Simulation summary

α-cristobalite SiO2(101) with 4.9 single silanols per nm², reaction O-Zr(NMe2)3* + NH3 → O-Zr(NH2)(NMe2)2* + HNMe2 (co-reactant's ligand exchange; following O-H* + Zr(NMe2)4 → O-Zr(NMe2)3* + HNMe2; the grafted Zr is bonded to one O and one OH of the surface), 1.63 nm² cell by rev-vdW-DF2//r2SCAN+rVV10 (remark: not checked against measurements; other bonds change too) => net reaction energy including product desorption, from separated reactants to separated products -0.94 eV, energy of reaction from isolated reactants to adsorbed products, before any product desorbs -1.70 eV, ΔE_des of the gaseous product 0.76 eV